{"formula": "Zn4Pd2Pt3(10-10) slab", "sg": "P-3m1", "case": "slab thickness = 11.1 Å", "xc": "HSE06", "WF [eV]": 4.75}
{"formula": "AuCaAs(11-20) slab", "sg": "P-6m2", "case": "slab thickness = 15.2 Å", "xc": "HSE06", "WF [eV]": 3.88}
{"formula": "BaSrPd2P2", "sg": "P-3m1", "case": "(11-20) surface, 8.3 Å film", "xc": "r²SCAN+SOC", "WF [eV]": 3.30}
{"formula": "CuNiHfMg(110) slab", "sg": "F-43m", "case": "slab thickness = 8.8 Å", "xc": "PBEsol", "WF [eV]": 3.92}
{"formula": "Sn3FeCa(100) slab", "sg": "I4mm", "case": "slab thickness = 4.7 Å", "xc": "r2SCAN", "remark": "doubtful", "WF [eV]": 4.12}
{"formula": "MgLa2Cu2", "sg": "P4/mbm", "case": "(101) surface, 7.0 Å film", "xc": "r2SCAN", "WF [eV]": 2.84}
{"formula": "Ni4Pt3Co2(001) slab", "sg": "C2/m", "case": "slab thickness = 11.1 Å", "xc": "HSE06", "WF [eV]": 4.54}
{"formula": "SrAu6Ge", "sg": "R-3m", "case": "(11-20) surface, 13.7 Å film", "xc": "r2SCAN", "WF [eV]": 4.80}
{"formula": "CuMgCa(10-10) slab", "sg": "P-62m", "case": "slab thickness = 6.5 Å", "xc": "PBEsol", "WF [eV]": 2.86}
{"formula": "W2Nb2TaSi10(001) slab", "sg": "Fmmm", "case": "slab thickness = 11.4 Å", "xc": "vdW-DF2", "WF [eV]": 4.37}
{"formula": "Sc4NiCu2Ga", "sg": "R-3m", "case": "(11-20) surface, 11.4 Å film", "xc": "PBEsol", "WF [eV]": 3.65}
{"formula": "PtTa5(100) slab", "sg": "C2/m", "case": "slab thickness = 9.6 Å", "xc": "r2SCAN", "remark": "doubtful: the cells may differ in a second way, such as a distortion that only some of them made, so their differences needn't come from the stated change", "WF [eV]": 4.04}
{"formula": "WTa5(110) slab", "sg": "P4/mmm", "case": "slab thickness = 6.9 Å", "xc": "HSE06", "WF [eV]": 4.90}
{"formula": "LaPdZnGe2", "sg": "I-4m2", "case": "(100) surface, 4.2 Å film", "xc": "r2SCAN", "remark": "doubtful", "WF [eV]": 4.08}
{"formula": "Zr4N3", "sg": "I4/mmm", "case": "(100) surface, 11.4 Å film", "xc": "PBEsol", "WF [eV]": 2.81}
{"formula": "Al4GaFe7(10-10) slab", "sg": "P-3m1", "case": "slab thickness = 10.5 Å", "xc": "PBEsol", "WF [eV]": 4.35}